DFT results

Formula, Space group, Theory, Phonon-limited in-plane resistivity ρab at 300 K [μΩ cm], 300 K lattice-scattering resistivity along c [μΩ cm], Dimensionless electron–phonon coupling λel-ph, Electronic mean free path ℓ at 300 K [nm]
tantalum titanium carbide (Ta2TiC3), P-3m1, DFT (PBEsol), 15.82, 14.90, 0.576, 5.797